According to r2SCAN on HSE06 geometries, a Co atom occupying a Zr lattice site in monoclinic ZrO2 (charge state -1, total spin 2, approximate point group C1) has an integrated spin density summed over all Co sites of 3.07 electrons, an integrated spin density summed over all O sites of 0.90 electrons and an integrated spin density summed over all Zr sites of 0.03 electrons.